DFT results

Ba2SrAl2Ge2 [Immm, no. 71]
functional: r²SCAN
absorption of a small sphere in water (400 to 700 nm): 13 μm²/μm³
absorption of a small sphere in water (700 to 1350 nm): 4.3 μm²/μm³

Y2Au3GaAl4 [P-4m2]
functional: r²SCAN
absorption of a small sphere in water (400 to 700 nm): 17 μm²/μm³
absorption of a small sphere in water (700 to 1350 nm): 6.9 μm²/μm³